Relaxed structures from a DFT study of an ordered monolayer of the carboxylic acid C12H24O3 (R-COOH → RCOO* + H*, R = 11-hydroxyundecyl, H* on a surface anion) on bare wurtzite ZnO(10-10)

They can include metastable forms, forms that only their symmetry keeps from distorting, and reference structures, such as a clean host or a free molecule. Many lattices were held, and may come from another functional. Learned potentials proposed many of the starting structures, and made any amorphous part.

A slab (36 C, 72 H, 41 O and 32 Zn atoms), relaxed in rev-vdW-DF2 with the first 32 atoms held:
181
Lattice="-9.677 5.1962 0 -3.2257 -5.1962 0 0 0 48" pbc="T T F"
O -4.84 -3.225 1
O -11.292 1.971 1
O -8.066 1.971 1
O -4.84 1.972 1
Zn -11.295 0.163 1.344
Zn -8.07 0.163 1.344
Zn -4.844 0.163 1.344
Zn -1.618 0.163 1.344
Zn -6.453 -2.618 1.815
Zn -3.227 -2.618 1.815
Zn -9.678 2.578 1.815
Zn -6.453 2.578 1.815
O -9.682 -0.655 1.964
O -6.457 -0.655 1.964
O -3.231 -0.655 1.964
O -9.682 4.541 1.964
O -6.449 -3.256 3.765
O -3.223 -3.256 3.765
O -9.674 1.941 3.765
O -6.449 1.941 3.765
Zn -9.678 -0.017 3.878
Zn -6.452 -0.017 3.878
Zn -3.227 -0.017 3.878
Zn -9.678 5.179 3.878
Zn -4.836 -2.64 4.675
Zn -11.287 2.556 4.675
Zn -8.061 2.556 4.675
Zn -4.836 2.556 4.675
O -11.29 -0.666 4.758
O -8.065 -0.666 4.758
O -4.839 -0.666 4.758
O -1.613 -0.666 4.758
O -4.832 -3.244 6.609
Zn -8.078 -0.025 6.641
Zn -4.836 -0.049 6.644
O -11.296 1.942 6.581
O -4.834 1.933 6.607
O -8.053 1.952 6.593
Zn -11.294 -0.04 6.658
Zn -1.614 -0.035 6.651
Zn -6.448 -2.673 7.596
Zn -3.208 -2.68 7.613
O -9.668 -0.668 7.598
O -6.462 -0.681 7.586
O -3.229 -0.676 7.611
Zn -9.685 2.564 7.552
Zn -6.448 2.551 7.587
O -9.69 4.555 7.618
Zn -6.456 -0.021 9.418
O -9.686 1.918 9.401
O -6.429 -3.272 9.517
O -3.177 -3.268 9.515
Zn -3.213 -0.065 9.478
Zn -9.777 -0.047 9.49
O -6.437 1.939 9.501
Zn -9.611 5.122 9.544
O -8.056 -0.69 10.414
O -4.863 -0.711 10.378
O -1.622 -0.734 10.441
Zn -8.109 2.594 10.423
Zn -4.817 -2.734 10.517
O -11.279 -0.698 10.467
Zn -11.235 2.431 10.547
Zn -4.842 2.465 10.516
H -8.049 -0.271 11.308
H -5.006 -0.335 11.345
H -1.673 -0.345 11.41
O -8.44 1.583 12.113
O -4.225 -2.93 12.35
O -10.663 2.005 12.402
O -4.637 2.283 12.426
O -5.396 0.16 12.683
O -1.737 0.172 12.806
C -9.507 1.681 12.825
C -4.382 -3.946 13.124
C -4.945 1.247 13.135
C -9.321 1.473 14.311
H -2.808 -4.358 14.446
H -2.941 -1.855 14.418
H -8.163 3.307 14.374
C -3.788 -3.845 14.513
H -8.495 0.759 14.466
H -7.021 -1.879 14.579
C -4.7 1.355 14.624
H -3.781 0.761 14.806
H -10.244 1.066 14.756
H -9.855 3.494 14.875
C -8.975 2.83 14.957
C -3.601 -2.442 15.082
H -8.716 -1.88 15.083
H -4.574 -1.915 15.091
H -5.509 0.805 15.136
H -4.407 -4.468 15.181
C -7.761 -2.432 15.183
C -8.538 2.703 16.417
H -2.036 -3.003 16.472
C -3.028 -2.509 16.499
H -10.769 -0.572 16.476
H -7.621 2.084 16.474
C -7.329 -2.464 16.648
H -2.261 -0.488 16.571
H -6.362 -3 16.728
H -6.491 -0.471 16.679
H -9.313 2.157 16.991
H -9.216 4.658 17.048
H -3.669 -3.164 17.124
C -8.285 4.06 17.076
C -2.895 -1.153 17.189
H -3.889 -0.666 17.237
H -4.827 2.133 17.238
C -7.188 -1.084 17.285
H -8.163 -0.558 17.254
H -6.837 3.397 18.547
C -7.791 3.961 18.52
H -1.31 -1.726 18.55
C -2.308 -1.247 18.597
H -10.098 0.723 18.601
H -5.711 -1.677 18.748
C -6.684 -1.147 18.725
H -1.562 0.781 18.676
H -5.832 0.839 18.788
H -8.512 3.363 19.113
H -2.938 -1.921 19.211
C -10.823 0.127 19.189
H -11.776 0.691 19.154
H -7.378 -1.768 19.327
C -2.193 0.108 19.291
H -3.193 0.585 19.326
C -6.53 0.22 19.386
H -7.501 0.753 19.367
C -10.34 0.031 20.636
H -9.393 -0.545 20.669
H -0.615 -0.42 20.684
C -1.622 0.04 20.707
H -9.386 1.97 20.718
H -4.126 -3.119 20.766
H -5.061 -0.42 20.841
C -6.022 0.132 20.824
H -5.107 2.088 20.907
H -11.073 -0.556 21.225
H -5.787 -3.32 21.329
H -2.25 -0.634 21.324
C -10.126 1.389 21.305
H -11.066 1.974 21.271
C -4.78 -3.781 21.368
H -6.729 -0.476 21.422
C -5.836 1.492 21.492
H -6.788 2.056 21.453
C -4.301 -3.782 22.821
H -8.747 0.625 22.787
C -9.639 1.28 22.752
H -8.523 3.129 22.763
H -3.266 -4.174 22.882
H -3.717 -1.688 22.887
C -5.358 1.386 22.94
H -7.538 -1.915 23.02
H -4.432 0.783 22.984
H -5.409 -1.997 23.277
C -4.384 -2.383 23.431
H -1.7 0.718 23.414
H -10.417 0.776 23.361
C -9.294 2.63 23.383
H -10.175 3.298 23.385
H -9.229 -1.814 23.515
H -6.105 0.824 23.534
C -8.325 -2.449 23.585
H -7.94 1.747 24.83
C -8.76 2.493 24.806
C -4.08 -2.307 24.925
H -10.796 -1.129 24.855
C -7.889 -2.566 25.034
H -2.999 -2.409 25.117
H -3.84 1.899 25.132
H -5.453 -1.005 25.433
O -8.331 3.742 25.372
H -4.584 -3.141 25.456
O -7.451 -1.257 25.493
O -4.471 -1.044 25.481
H -9.553 2.127 25.48
H -5.5 2.275 25.662
H -7.567 -1.217 26.46

A slab (36 C, 72 H, 41 O and 32 Zn atoms), relaxed in rev-vdW-DF2 with the first 32 atoms held:
181
Lattice="12.9026 0 0 0 5.1962 0 0 0 48" pbc="T T F"
O 1.611 1.972 1
O 4.837 1.972 1
O 8.062 1.972 1
O 11.288 1.972 1
Zn 1.607 0.163 1.344
Zn 4.833 0.163 1.344
Zn 8.059 0.163 1.344
Zn 11.284 0.163 1.344
Zn 3.224 2.578 1.815
Zn 6.45 2.578 1.815
Zn 9.675 2.578 1.815
Zn 12.901 2.578 1.815
O 3.22 4.541 1.964
O 6.446 4.541 1.964
O 9.671 4.541 1.964
O 12.897 4.541 1.964
O 0.003 1.941 3.765
O 3.228 1.941 3.765
O 6.454 1.941 3.765
O 9.68 1.941 3.765
Zn -0.001 5.179 3.878
Zn 3.225 5.179 3.878
Zn 6.45 5.179 3.878
Zn 9.676 5.179 3.878
Zn 1.616 2.556 4.675
Zn 4.841 2.556 4.675
Zn 8.067 2.556 4.675
Zn 11.293 2.556 4.675
O 1.612 4.53 4.758
O 4.838 4.53 4.758
O 8.064 4.53 4.758
O 11.289 4.53 4.758
O 1.624 1.946 6.601
O 4.832 1.939 6.578
O 8.092 1.944 6.596
O 11.294 1.956 6.613
Zn 1.611 5.16 6.644
Zn 4.831 5.159 6.639
Zn 8.074 5.154 6.654
Zn 11.274 5.166 6.652
Zn 6.456 2.534 7.545
Zn 0.011 2.549 7.585
Zn 3.243 2.525 7.592
Zn 9.683 2.551 7.628
O -0.001 4.541 7.603
O 3.223 4.518 7.609
O 6.434 4.521 7.569
O 9.681 4.543 7.624
O 6.433 1.907 9.408
Zn 6.528 5.131 9.447
O 3.277 1.915 9.49
O 9.68 1.95 9.546
O 0.048 1.955 9.494
Zn 3.22 5.145 9.458
Zn 9.565 5.154 9.538
Zn 12.866 5.178 9.461
Zn 8.011 2.607 10.444
O 1.593 4.499 10.394
O 8.018 4.521 10.45
O 11.267 4.512 10.393
Zn 4.884 2.409 10.542
Zn 1.627 2.48 10.527
Zn 11.289 2.498 10.517
O 4.818 4.415 10.463
H 4.897 4.898 11.327
H 1.589 4.888 11.365
H 11.179 4.893 11.37
O 5.386 1.282 12.135
O 7.516 2.034 12.306
O 11.886 2.242 12.341
O 2.459 2.282 12.278
C 6.584 1.249 12.642
O 1.647 0.22 12.747
O 10.971 0.208 12.733
C 2.291 1.263 13.053
C 11.574 1.251 13.109
H 7.159 4.484 13.053
C 6.867 0.168 13.662
H 8.857 0.867 14.043
H 5.93 5.101 14.184
H 4.288 2.983 14.273
H 3.731 0.562 14.419
C 2.92 1.314 14.427
H 0.329 3.118 14.424
C 7.995 0.52 14.633
C 11.987 1.35 14.56
H 12.808 0.619 14.678
H 2.659 3.428 14.791
C 3.444 2.66 14.91
H 11.578 3.445 14.918
H 2.169 0.915 15.133
C 12.411 2.73 15.054
H 8.323 4.795 15.148
H 11.153 0.948 15.163
H 7.084 2.419 15.163
C 7.594 1.574 15.669
H 9.462 2.648 15.757
H 6.851 1.142 16.368
C 3.884 2.565 16.372
H 5.269 4.23 16.399
H 4.67 1.793 16.47
C 8.786 2.119 16.458
C 12.839 2.678 16.521
H 1.198 4.435 16.499
H 0.766 1.955 16.636
H 9.373 1.275 16.87
H 3.613 4.656 16.861
H 3.031 2.203 16.98
C 4.388 3.874 16.971
H 12.437 4.75 17.005
H 12.008 2.27 17.131
C 0.364 4.024 17.101
H 7.718 3.85 17.205
H 10.176 4.288 17.501
C 8.397 3.065 17.595
C 9.599 3.731 18.266
H 7.81 2.51 18.354
C 4.764 3.736 18.446
H 6.105 0.236 18.511
H 2.062 0.49 18.578
H 5.548 2.964 18.555
C 0.791 3.935 18.566
H 10.284 2.952 18.653
H 1.62 3.208 18.663
H 8.5 0.238 19.02
H 4.445 0.609 18.99
H 3.888 3.357 19.009
H 0.392 0.807 19.059
C 5.239 5.039 19.081
C 1.217 0.078 19.166
H 10.951 0.765 19.241
H 12.858 3.518 19.161
C 9.217 4.68 19.401
C 10.413 0.2 20.028
H 8.673 4.117 20.185
H 11.136 4.651 20.412
C 5.632 4.886 20.549
H 6.904 1.439 20.612
H 2.895 1.732 20.642
H 6.441 4.138 20.639
C 1.622 5.179 20.637
H 2.452 4.454 20.741
H 9.296 1.894 20.775
H 11.744 2.462 20.986
H 5.239 1.735 21.117
H 1.223 2.058 21.114
H 4.774 4.471 21.115
C 6.067 1.003 21.193
C 10.024 1.153 21.158
C 2.045 1.328 21.228
H 0.782 4.763 21.227
C 11.222 1.881 21.769
H 9.491 0.587 21.947
H 11.951 1.146 22.157
H 10.059 3.546 22.519
H 3.703 3.015 22.613
H 7.361 0.201 22.744
C 6.482 0.868 22.658
C 2.449 1.255 22.702
H 3.271 0.521 22.816
H 7.595 2.735 22.762
C 10.816 2.824 22.886
H 5.676 0.359 23.222
H 5.891 2.874 23.195
H 2.056 3.323 23.208
H 1.597 0.869 23.295
C 6.777 2.222 23.302
C 2.899 2.609 23.253
O 11.992 3.526 23.344
H 10.357 2.256 23.72
H 11.725 4.127 24.065
H 4.201 1.737 24.749
C 3.426 2.518 24.679
C 7.127 2.14 24.785
H 8.132 1.707 24.932
O 4.083 3.726 25.122
H 3.43 4.45 25.129
H 6.418 1.465 25.307
H 2.612 2.249 25.38
O 7.145 3.431 25.407
H 6.218 3.751 25.416

A slab (36 C, 72 H, 41 O and 32 Zn atoms), relaxed in rev-vdW-DF2 with the first 32 atoms held:
181
Lattice="-6.4513 5.1962 0 -6.4513 -5.1962 0 0 0 48" pbc="T T F"
O -8.066 -3.225 1
O -4.84 -3.225 1
O -8.066 1.972 1
O -4.84 1.971 1
Zn -11.295 0.163 1.344
Zn -8.07 0.163 1.344
Zn -4.844 0.163 1.344
Zn -1.618 0.163 1.344
Zn -6.453 -2.618 1.815
Zn -9.678 2.578 1.815
Zn -6.453 2.578 1.815
Zn -3.227 2.578 1.815
O -9.682 -0.655 1.964
O -6.457 -0.655 1.964
O -3.231 -0.655 1.964
O -6.457 4.541 1.964
O -6.449 -3.255 3.765
O -9.674 1.941 3.765
O -6.449 1.941 3.765
O -3.223 1.941 3.765
Zn -9.678 -0.017 3.878
Zn -6.452 -0.017 3.878
Zn -3.227 -0.017 3.878
Zn -6.452 5.179 3.878
Zn -8.061 -2.64 4.675
Zn -4.836 -2.64 4.675
Zn -8.061 2.556 4.675
Zn -4.836 2.556 4.675
O -11.29 -0.666 4.758
O -8.065 -0.666 4.758
O -4.839 -0.666 4.758
O -1.613 -0.666 4.758
O -8.064 -3.237 6.621
O -4.844 -3.246 6.607
Zn -11.281 -0.029 6.644
Zn -4.844 -0.029 6.638
Zn -1.622 -0.021 6.634
O -8.079 1.934 6.586
O -4.807 1.952 6.595
Zn -8.065 -0.054 6.659
Zn -6.451 2.55 7.521
Zn -6.446 -2.66 7.625
O -6.435 -0.677 7.592
O -3.231 -0.681 7.582
O -9.688 -0.649 7.619
Zn -9.679 2.516 7.605
Zn -3.218 2.564 7.628
O -6.459 4.543 7.582
Zn -3.227 -0.018 9.412
O -6.447 1.907 9.375
Zn -6.459 5.184 9.437
Zn -9.608 -0.065 9.533
Zn -6.536 -0.073 9.478
O -9.686 1.936 9.517
O -3.215 1.94 9.547
O -6.437 -3.247 9.55
O -1.618 -0.749 10.324
O -11.314 -0.742 10.379
O -4.822 -0.695 10.436
Zn -8.028 2.44 10.449
O -8.055 -0.663 10.454
Zn -4.891 2.468 10.453
Zn -4.841 -2.739 10.583
Zn -8.07 -2.582 10.605
H -1.82 -0.361 11.267
H -4.788 -0.267 11.327
H -11.395 -0.364 11.351
O -5.305 1.527 12.157
O -7.519 2.037 12.303
O -7.798 -3.017 12.504
O -4.386 -2.962 12.463
O -2.388 0.17 12.518
O -11.516 0.088 12.726
C -6.465 1.454 12.712
C -10.976 1.15 13.148
C -1.775 1.114 13.092
H -7.076 -0.37 13.532
C -6.617 0.564 13.922
H -4.618 -0.276 14.075
H -6.755 4.423 14.401
H -9.322 -0.666 14.505
H -7.383 1.025 14.569
C -1.521 1.002 14.58
C -10.457 1.175 14.574
H -9.59 1.857 14.604
C -5.357 0.234 14.717
H -1.996 -1.096 14.782
H -7.188 -3.473 14.86
H -10.996 -0.869 15.009
C -1.154 -0.421 15.013
C -10.117 -0.212 15.125
H -4.881 1.171 15.065
H -2.447 1.325 15.095
H -4.791 -3.546 15.196
H -6.199 -1.57 15.539
C -5.718 -0.646 15.915
H -3.757 -1.515 16.214
H -6.018 2.927 16.366
H -8.469 -1.973 16.542
C -0.799 -0.49 16.496
H -6.488 -0.135 16.527
C -9.685 -0.187 16.591
H -6.412 -4.992 16.706
H -8.819 0.494 16.718
C -4.545 -1.026 16.815
H -7.708 2.611 16.784
H -3.711 2.931 16.963
C -6.865 3.306 16.972
C -9.315 -1.57 17.129
H -1.651 -0.125 17.101
H -4.085 -0.11 17.236
H -10.499 0.242 17.208
H -5.454 -2.855 17.523
C -4.972 -1.953 17.954
H -9.494 2.313 18.267
H -5.274 1.484 18.392
C -6.497 3.271 18.455
H -7.712 -3.356 18.551
C -8.944 -1.578 18.612
H -5.755 -1.455 18.558
H -5.651 3.965 18.635
H -8.097 -0.882 18.78
H -6.973 1.189 18.782
C -3.83 -2.391 18.869
H -2.955 1.532 18.957
C -6.129 1.882 18.972
H -7.344 3.666 19.048
C -8.566 -2.963 19.136
H -9.788 -1.178 19.207
H -3.354 -1.497 19.319
H -11.214 0.967 19.527
C -4.284 -3.337 19.98
H -8.829 0.89 20.297
H -4.618 0.048 20.419
C -5.791 1.864 20.463
C -8.209 -2.98 20.623
H -5.071 -2.844 20.582
H -0.557 0.415 20.571
H -4.935 2.542 20.653
H -7.354 -2.3 20.804
H -6.327 -0.199 20.794
H -2.269 0.142 20.922
C -9.599 1.411 20.897
C -5.466 0.469 20.993
H -6.643 2.28 21.033
C -1.418 0.819 21.138
H -9.055 -2.571 21.209
H -9.099 2.304 21.32
H -10.578 -0.379 21.62
C -10.054 0.504 22.04
H -8.145 -0.495 22.299
H -3.972 -1.396 22.408
C -5.135 0.428 22.486
C -1.114 0.762 22.636
H -6.562 4.028 22.605
H -10.789 1.043 22.666
H -4.262 1.084 22.681
H -5.689 -1.65 22.775
H -1.862 -1.247 22.843
H -6.658 -3.845 22.865
C -8.887 0.045 22.915
C -4.827 -0.988 22.977
C -0.956 -0.678 23.121
H -5.975 0.854 23.066
H -1.937 1.248 23.195
H -8.372 0.922 23.345
H -9.869 -1.744 23.64
C -9.323 -0.866 24.046
C -4.511 -1.056 24.469
C -7.23 4.384 24.622
O -8.138 -1.294 24.748
H -10.006 -0.322 24.728
H -3.756 -0.287 24.729
H -3.081 -2.382 24.824
O -4.062 -2.357 24.883
H -6.193 4.613 24.927
H -5.425 -0.832 25.045
O -7.569 3.017 24.971
H -1.454 -0.113 25.154
H -8.399 -1.88 25.48
H -7.32 2.849 25.898

A slab (36 C, 72 H, 41 O and 32 Zn atoms), relaxed in rev-vdW-DF2 with the first 32 atoms held:
181
Lattice="12.9026 0 0 0 5.1962 0 0 0 48" pbc="T T F"
O 1.611 1.972 1
O 4.837 1.972 1
O 8.062 1.972 1
O 11.288 1.972 1
Zn 1.607 0.163 1.344
Zn 4.833 0.163 1.344
Zn 8.059 0.163 1.344
Zn 11.284 0.163 1.344
Zn 3.224 2.578 1.815
Zn 6.45 2.578 1.815
Zn 9.675 2.578 1.815
Zn 12.901 2.578 1.815
O 3.22 4.541 1.964
O 6.446 4.541 1.964
O 9.671 4.541 1.964
O 12.897 4.541 1.964
O 0.003 1.941 3.765
O 3.228 1.941 3.765
O 6.454 1.941 3.765
O 9.68 1.941 3.765
Zn -0.001 5.179 3.878
Zn 3.225 5.179 3.878
Zn 6.45 5.179 3.878
Zn 9.676 5.179 3.878
Zn 1.616 2.556 4.675
Zn 4.841 2.556 4.675
Zn 8.067 2.556 4.675
Zn 11.293 2.556 4.675
O 1.612 4.53 4.758
O 4.838 4.53 4.758
O 8.064 4.53 4.758
O 11.289 4.53 4.758
O 1.637 1.94 6.585
O 11.299 1.947 6.595
O 4.823 1.955 6.617
O 8.07 1.954 6.6
Zn 1.622 5.158 6.644
Zn 4.813 5.169 6.637
Zn 8.086 5.167 6.644
Zn 11.289 5.158 6.655
Zn 0.02 2.536 7.581
Zn 3.204 2.522 7.631
Zn 6.459 2.551 7.572
Zn 9.692 2.552 7.6
O 0.021 4.525 7.573
O 3.228 4.521 7.644
O 6.436 4.54 7.566
O 9.673 4.542 7.606
Zn 6.488 0 9.395
O 0.085 1.922 9.448
Zn 12.824 5.154 9.45
O 3.185 1.919 9.546
O 9.706 1.942 9.489
O 6.462 1.966 9.491
Zn 3.181 5.149 9.491
Zn 9.773 5.155 9.526
O 8.057 4.488 10.332
Zn 11.353 2.613 10.407
O 4.872 4.514 10.43
O 11.321 4.528 10.429
Zn 4.838 2.503 10.494
Zn 8.107 2.483 10.518
O 1.598 4.416 10.467
Zn 1.591 2.411 10.706
H 1.465 4.891 11.334
H 7.922 4.852 11.314
H 4.9 4.966 11.316
O 0.861 1.12 12.169
O 4.849 1.433 12.172
O 11.705 2.04 12.279
O 8.349 2.203 12.423
O 3.125 2.827 12.478
C 12.551 1.158 12.619
O 7.631 0.066 12.652
C 3.836 1.854 12.869
H 11.46 4.616 12.945
C 8.098 1.144 13.112
C 12.06 0.103 13.581
H 0.829 3.912 13.736
H 2.704 0.375 13.779
C 3.482 1.088 14.115
H 5.158 4.902 14.092
H 11.333 0.603 14.245
C 0.17 4.506 14.397
C 8.389 1.222 14.6
H 9.304 1.824 14.736
C 4.593 0.312 14.822
H 2.97 1.778 14.805
H 11.681 2.906 14.817
H 9.306 4.47 14.778
H 0.826 5.193 14.961
H 7.576 1.818 15.059
H 7.573 4.476 15.052
H 5.321 1.014 15.272
C 8.495 5.045 15.262
C 12.352 3.58 15.382
H 3.284 3.908 15.41
H 1.05 2.148 15.616
C 3.982 4.614 15.9
H 11.692 4.189 16.031
H 5.629 3.216 16.094
C 0.391 2.759 16.261
H 3.356 0.035 16.575
H 11.908 1.15 16.674
C 4.978 3.827 16.75
H 1.06 3.439 16.824
C 8.728 5.113 16.77
H 9.64 0.506 16.991
H 9.71 3.194 16.991
H 7.895 0.474 17.244
C 12.558 1.846 17.241
H 3.628 2.202 17.203
H 7.953 3.13 17.153
H 5.65 4.525 17.286
C 8.842 3.732 17.42
H 1.282 0.448 17.532
C 4.262 2.923 17.755
H 11.874 2.454 17.864
H 5.904 1.556 18.125
C 0.584 1.044 18.152
H 3.56 3.538 18.353
H 12.121 4.604 18.516
H 1.218 1.74 18.735
C 5.178 2.157 18.707
C 8.967 3.785 18.942
H 3.824 0.506 19.044
C 12.738 0.114 19.106
H 10.018 1.911 19.247
H 9.832 4.415 19.226
H 8.259 1.768 19.266
H 5.781 2.873 19.301
H 1.468 3.931 19.436
H 8.076 4.298 19.355
C 4.392 1.242 19.647
C 9.095 2.411 19.6
H 12.022 0.706 19.709
C 0.753 4.524 20.041
H 6.034 5.119 20.136
H 3.63 1.842 20.182
H 12.278 2.893 20.391
H 1.368 0.027 20.637
C 5.253 0.503 20.668
H 3.929 4.008 20.937
C -0.001 3.589 20.986
C 9.084 2.477 21.127
H 8.35 0.462 21.335
H 5.794 1.235 21.299
H 1.642 2.207 21.284
H 8.163 3.005 21.441
H 9.925 3.1 21.486
H 10.086 0.61 21.625
H 12.197 4.18 21.603
C 4.452 4.754 21.567
C 9.113 1.108 21.807
C 0.931 2.791 21.899
H 3.659 0.125 22.091
H 6.128 3.476 22.051
H 12.421 1.176 22.214
H 1.527 3.493 22.511
C 5.339 4.04 22.585
C 0.18 1.829 22.809
H 4.017 2.346 22.878
H 5.843 4.8 23.209
C 8.818 1.176 23.308
H 8.092 4.34 23.27
H 7.87 1.729 23.445
O 1.047 0.928 23.521
H 12.441 2.393 23.516
C 4.591 3.065 23.489
H 9.606 1.76 23.823
C 8.667 4.988 23.951
H 1.658 1.459 24.068
H 3.864 3.62 24.12
H 9.656 4.507 24.083
O 5.467 2.271 24.299
H 6.062 2.865 24.817
H 6.98 0.403 25.164
C 7.92 5.037 25.279
O 7.514 3.727 25.742
H 8.302 3.154 25.786
H 8.523 0.34 26.063

A slab (24 C, 48 H, 30 O and 24 Zn atoms), relaxed in rev-vdW-DF2 with the first 24 atoms held:
126
Lattice="9.677 0 0 0 5.1962 0 0 0 48" pbc="T T F"
O 1.611 1.972 1
O 4.837 1.972 1
O 8.062 1.972 1
Zn 1.607 0.163 1.344
Zn 4.833 0.163 1.344
Zn 8.059 0.163 1.344
Zn 3.224 2.578 1.815
Zn 6.45 2.578 1.815
Zn 9.676 2.578 1.815
O 3.22 4.541 1.964
O 6.446 4.541 1.964
O 9.671 4.541 1.964
O 0.003 1.941 3.765
O 3.228 1.941 3.765
O 6.454 1.941 3.765
Zn -0.001 5.179 3.878
Zn 3.225 5.179 3.878
Zn 6.45 5.179 3.878
Zn 1.616 2.556 4.675
Zn 4.841 2.556 4.675
Zn 8.067 2.556 4.675
O 1.612 4.53 4.758
O 4.838 4.53 4.758
O 8.064 4.53 4.758
O 1.608 1.94 6.584
O 4.828 1.949 6.596
O 8.085 1.954 6.61
Zn 1.613 5.158 6.642
Zn 4.835 5.16 6.648
Zn 8.077 5.166 6.651
Zn 0.029 2.523 7.614
Zn 3.209 2.537 7.6
Zn 6.446 2.559 7.562
O 0.008 4.52 7.632
O 3.213 4.529 7.587
O 6.466 4.548 7.589
O 0.064 1.921 9.527
O 3.153 1.926 9.472
O 6.429 1.961 9.459
Zn 0.059 5.153 9.477
Zn 3.306 5.152 9.468
Zn 6.326 5.181 9.471
Zn 8.053 2.507 10.405
Zn 4.783 2.609 10.433
O 4.828 4.522 10.43
O 8.055 4.508 10.399
O 1.638 4.419 10.487
Zn 1.642 2.397 10.736
H 1.807 4.894 11.347
H 8.008 4.963 11.28
O 8.045 1.451 12.087
O 2.547 1.072 12.18
O 4.633 1.935 12.294
O 0.264 2.595 12.459
C 3.749 1.086 12.64
C 9.122 1.677 12.769
H 4.857 4.566 13.094
H 7.934 4.404 13.471
H 0.588 0.149 13.63
H 2.518 3.854 13.63
C 4.185 0.048 13.656
C 9.387 0.751 13.927
C 8.235 5.032 14.329
H 4.83 0.573 14.384
C 3.096 4.447 14.364
H 7.346 0.437 14.59
H 0.055 1.361 14.78
H 2.378 5.139 14.84
H 4.399 2.826 14.979
H 7.156 2.588 15.106
H 9.506 3.526 15.197
H 2.015 2.116 15.353
C 3.656 3.507 15.436
C 8.627 4.129 15.493
C 7.5 3.211 15.955
C 2.554 2.7 16.124
H 6.626 3.822 16.248
H 4.208 4.098 16.194
H 8.96 4.748 16.348
H 1.807 3.397 16.551
H 6.413 0.792 16.812
H 3.775 1.045 16.813
H 8.776 1.698 16.832
H 1.349 0.41 17.095
C 7.91 2.322 17.126
C 3.034 1.756 17.227
C 6.788 1.426 17.64
C 1.887 0.981 17.878
H 5.931 2.055 17.945
H 3.571 2.336 18.003
H 8.272 2.958 17.956
H 1.149 1.696 18.288
H 5.7 4.219 18.511
H 8.063 5.102 18.5
H 3.068 4.503 18.576
C 7.211 0.54 18.808
H 0.64 3.876 18.797
C 2.323 0.018 18.982
C 6.083 4.854 19.334
H 5.229 0.297 19.63
H 7.595 1.171 19.633
C 1.158 4.439 19.598
H 2.846 0.586 19.777
H 0.411 5.147 20.003
H 5.009 2.439 20.164
H 7.353 3.338 20.196
H 2.32 2.752 20.3
H 9.536 2.164 20.473
C 6.498 3.967 20.506
C 1.575 3.465 20.701
C 5.364 3.07 21.001
C 0.39 2.696 21.286
H 4.493 3.672 21.318
H 6.878 4.594 21.335
H 2.088 4.017 21.512
H 9.353 3.413 21.731
H 4.637 0.597 21.846
H 1.569 0.99 21.921
H 6.71 1.623 21.897
C 5.782 2.171 22.159
C 0.808 1.671 22.332
O 4.75 1.255 22.559
O 9.393 0.818 22.737
H 5.994 2.781 23.054
H 1.26 2.168 23.21
H 8.792 1.34 23.3
